Crystal  Space group  Case  expt.  Method  Result
MoPd$_{3}$  P6$_{3}$/mmc  -  -  PET-OMat-S (machine-learned potential)  lowest optical phonon frequency at Γ (imaginary shown as negative) 83.20 cm^-1
SeOH$_{2}$  Pca2$_{1}$  P = 1.5 GPa  -  MS2  calculated direct band gap 2.679 eV
Nb3MoC4  R-3m  -  -  HSE  V/N 11 Å3/atom
LaCo$_{4}$B  P6/mmm  spin-polarized, FM  LaCo4B (CeCo4B type, P6/mmm): saturation moment per atom = 0.533 μB  HSE  magnetization M 0.8 μ_B/atom